Computed values

RPBE gives a (001)-oriented surface of CoNi2Si6 (space group Immm) (thickness t = 17.0 Å) an electronic DOS in a window of about ±0.2 eV centered on the Fermi energy of 0.167 states/eV per atom.
PBEsol gives indium at the tin position (In_Sn) in K2Sn2O3 (space group I2_13) (1-in-8 replacement) a substitutional energy of 0.99 eV.
PBEsol gives the (10-10) surface of MnFeTe2 (space group P-3m1) (3.5 Å film) a net magnetic moment μ of 1.54 μB/atom.
PET-OMAD-S (machine-learned potential) predicts that CaCu2Pt3 (space group Cmmm) has a compression modulus of 145 GPa.
PBEsol predicts that Sc2InCu3O6 (space group C2/m) has a heat of formation of -2.00 eV atom⁻¹.
PBE predicts that HfTiSi2 (space group Pmc21) (remark: doubtful: it includes the strain energy of another functional's geometry) has a heat of formation of -0.77 eV atom⁻¹.
r2SCAN0 predicts that a (110)-oriented surface of YPaO4 (space group I4_1/amd) (thickness t = 5.7 Å) has a computed band-gap energy of 5.33 eV.
PBE gives lead at the aluminum position (Pb_Al) in AlP (space group I-4m2) (doped with 6.25% lead and biaxially strained by -0.8% in the (001) plane) a total magnetization of the cell of 0.926 μ_B and a maximum atom-resolved spin moment of 0.094 μ_B.